| crystal | symmetry | system | method | remark | result |
|---|---|---|---|---|---|
| BiCuLa2S5 | Pnma, no. 62 | free holes | r2SCAN with spin–orbit coupling | The undoped crystal's own electrons and holes change the coefficient by 10 μV/K or more up to 10¹⁸ per cm³ at 900 K, and the second set's often at heavier doping and lower temperature too. Those values hang on the gap, and on giving electrons and holes the same relaxation time. r2SCAN usually makes a gap too narrow. HSE06 gives these bands a gap of 1.56 eV | thermoelectric power at 600 K and a carrier density of 1e+18 cm⁻³ 710 μV K⁻¹; thermoelectric power at 600 K and a carrier density of 1e+19 cm⁻³ 512 μV K⁻¹; thermoelectric power at 600 K and a carrier density of 1e+20 cm⁻³ 321 μV K⁻¹; thermoelectric power at 600 K and a carrier density of 1e+21 cm⁻³ 151 μV K⁻¹ |
| aluminate sodalite Al6O12SSr4 | - | conduction electrons | HSE06 with spin–orbit coupling | - | thermoelectric power at 600 K and a carrier density of 1e+18 cm⁻³ -476 μV K⁻¹; thermoelectric power at 600 K and a carrier density of 1e+19 cm⁻³ -281 μV K⁻¹; thermoelectric power at 600 K and a carrier density of 1e+20 cm⁻³ -111 μV K⁻¹ |
| Sr3P14 | P21/c | electrons | HSE06 with spin–orbit coupling | - | thermoelectric power at 600 K and a carrier density of 1e+18 cm⁻³ -704 μV K⁻¹; thermoelectric power at 600 K and a carrier density of 1e+19 cm⁻³ -506 μV K⁻¹; thermoelectric power at 600 K and a carrier density of 1e+20 cm⁻³ -309 μV K⁻¹; thermoelectric power at 600 K and a carrier density of 1e+21 cm⁻³ -123 μV K⁻¹ |
| BaMgSi | Pnma | holes | HSE06 with spin–orbit coupling | - | thermoelectric power at 600 K and a carrier density of 1e+18 cm⁻³ 168 μV K⁻¹; thermoelectric power at 600 K and a carrier density of 1e+19 cm⁻³ 383 μV K⁻¹; thermoelectric power at 600 K and a carrier density of 1e+20 cm⁻³ 228 μV K⁻¹; thermoelectric power at 600 K and a carrier density of 1e+21 cm⁻³ 69 μV K⁻¹ |
| half-Heusler AsIrTi | - | free holes | r2SCAN with spin–orbit coupling | The undoped crystal's own electrons and holes change the coefficient by 10 μV/K or more up to 10¹⁸ per cm³ at 900 K, and the second set's often at heavier doping and lower temperature too. Those values hang on the gap, and on giving electrons and holes the same relaxation time. r2SCAN usually makes a gap too narrow. HSE06 gives these bands a gap of 1.42 eV | thermoelectric power at 600 K and a carrier density of 1e+18 cm⁻³ 634 μV K⁻¹; thermoelectric power at 600 K and a carrier density of 1e+19 cm⁻³ 436 μV K⁻¹; thermoelectric power at 600 K and a carrier density of 1e+20 cm⁻³ 248 μV K⁻¹; thermoelectric power at 600 K and a carrier density of 1e+21 cm⁻³ 114 μV K⁻¹ |
| AlCuGeTe4 | I-4, no. 82 | conduction electrons | r2SCAN with spin–orbit coupling | The undoped crystal's own electrons and holes change the coefficient by 10 μV/K or more up to 10¹⁸ per cm³ at 300 K, up to 10¹⁹ at 600 K and up to 10²⁰ at 900 K, and the second set's often at heavier doping and lower temperature too. Those values, of which some even have their sign reversed, hang on the gap, and on giving electrons and holes the same relaxation time. r2SCAN usually makes a gap too narrow. HSE06 gives these bands a gap of 0.56 eV | thermoelectric power at 600 K and a carrier density of 1e+18 cm⁻³ -21 μV K⁻¹; thermoelectric power at 600 K and a carrier density of 1e+19 cm⁻³ -184 μV K⁻¹; thermoelectric power at 600 K and a carrier density of 1e+20 cm⁻³ -124 μV K⁻¹; thermoelectric power at 600 K and a carrier density of 1e+21 cm⁻³ -70 μV K⁻¹ |
| LaSnSbO6 | P312 | electrons | HSE06 with spin–orbit coupling | - | thermoelectric power at 600 K and a carrier density of 1e+18 cm⁻³ -477 μV K⁻¹; thermoelectric power at 600 K and a carrier density of 1e+19 cm⁻³ -282 μV K⁻¹; thermoelectric power at 600 K and a carrier density of 1e+20 cm⁻³ -113 μV K⁻¹ |
| alpha-NbO2 | - | conduction electrons | r2SCAN with spin–orbit coupling | The undoped crystal's own electrons and holes change the coefficient by 10 μV/K or more up to 10¹⁹ per cm³ at 600 K and up to 10²⁰ at 900 K, and the second set's often at heavier doping and lower temperature too. Those values hang on the gap, and on giving electrons and holes the same relaxation time. r2SCAN usually makes a gap too narrow. HSE06 gives these bands a gap of 1.49 eV | thermoelectric power at 600 K and a carrier density of 1e+18 cm⁻³ -469 μV K⁻¹; thermoelectric power at 600 K and a carrier density of 1e+19 cm⁻³ -579 μV K⁻¹; thermoelectric power at 600 K and a carrier density of 1e+20 cm⁻³ -394 μV K⁻¹; thermoelectric power at 600 K and a carrier density of 1e+21 cm⁻³ -199 μV K⁻¹ |
| C3H12NNaO8P2 | P-1, no. 2 | conduction electrons | HSE06 with spin–orbit coupling | - | thermoelectric power at 600 K and a carrier density of 1e+18 cm⁻³ -617 μV K⁻¹; thermoelectric power at 600 K and a carrier density of 1e+19 cm⁻³ -419 μV K⁻¹; thermoelectric power at 600 K and a carrier density of 1e+20 cm⁻³ -224 μV K⁻¹; thermoelectric power at 600 K and a carrier density of 1e+21 cm⁻³ -50 μV K⁻¹ |
| OS2Y2 | P2_1/c, no. 14 | free holes | HSE06 with spin–orbit coupling | - | thermoelectric power at 600 K and a carrier density of 1e+18 cm⁻³ 655 μV K⁻¹; thermoelectric power at 600 K and a carrier density of 1e+19 cm⁻³ 457 μV K⁻¹; thermoelectric power at 600 K and a carrier density of 1e+20 cm⁻³ 267 μV K⁻¹; thermoelectric power at 600 K and a carrier density of 1e+21 cm⁻³ 115 μV K⁻¹ |
| GeO6S2 | P2_1/c, no. 14 | free holes | HSE06 with spin–orbit coupling | The holes are so heavy that they may hop rather than move in bands, which the calculation assumes | thermoelectric power at 600 K and a carrier density of 1e+18 cm⁻³ 868 μV K⁻¹; thermoelectric power at 600 K and a carrier density of 1e+19 cm⁻³ 670 μV K⁻¹; thermoelectric power at 600 K and a carrier density of 1e+20 cm⁻³ 471 μV K⁻¹; thermoelectric power at 600 K and a carrier density of 1e+21 cm⁻³ 272 μV K⁻¹ |
| BaCuSe3Y | Cmcm, no. 63 | free holes | HSE06 with spin–orbit coupling | - | thermoelectric power at 600 K and a carrier density of 1e+18 cm⁻³ 562 μV K⁻¹; thermoelectric power at 600 K and a carrier density of 1e+19 cm⁻³ 368 μV K⁻¹; thermoelectric power at 600 K and a carrier density of 1e+20 cm⁻³ 195 μV K⁻¹; thermoelectric power at 600 K and a carrier density of 1e+21 cm⁻³ 66 μV K⁻¹ |
| Ag2SiTe4Zn | I-4, no. 82 | free holes | HSE06 with spin–orbit coupling | - | thermoelectric power at 600 K and a carrier density of 1e+18 cm⁻³ 532 μV K⁻¹; thermoelectric power at 600 K and a carrier density of 1e+19 cm⁻³ 340 μV K⁻¹; thermoelectric power at 600 K and a carrier density of 1e+20 cm⁻³ 177 μV K⁻¹; thermoelectric power at 600 K and a carrier density of 1e+21 cm⁻³ 68 μV K⁻¹ |
| Ba3Nb2O2(PO4)4 | P-1 | holes | HSE06 with spin–orbit coupling | - | thermoelectric power at 600 K and a carrier density of 1e+18 cm⁻³ 710 μV K⁻¹; thermoelectric power at 600 K and a carrier density of 1e+19 cm⁻³ 511 μV K⁻¹; thermoelectric power at 600 K and a carrier density of 1e+20 cm⁻³ 313 μV K⁻¹; thermoelectric power at 600 K and a carrier density of 1e+21 cm⁻³ 120 μV K⁻¹ |
| P2O5 | Fdd2 | holes | r2SCAN with spin–orbit coupling | The holes are so heavy that they may hop rather than move in bands, which the calculation assumes | thermoelectric power at 600 K and a carrier density of 1e+18 cm⁻³ 864 μV K⁻¹; thermoelectric power at 600 K and a carrier density of 1e+19 cm⁻³ 665 μV K⁻¹; thermoelectric power at 600 K and a carrier density of 1e+20 cm⁻³ 467 μV K⁻¹; thermoelectric power at 600 K and a carrier density of 1e+21 cm⁻³ 272 μV K⁻¹ |
| BiInTe2 | R3m, no. 160 | free holes | HSE06 with spin–orbit coupling | - | thermoelectric power at 600 K and a carrier density of 1e+18 cm⁻³ 18 μV K⁻¹; thermoelectric power at 600 K and a carrier density of 1e+19 cm⁻³ 34 μV K⁻¹; thermoelectric power at 600 K and a carrier density of 1e+20 cm⁻³ 110 μV K⁻¹; thermoelectric power at 600 K and a carrier density of 1e+21 cm⁻³ 61 μV K⁻¹ |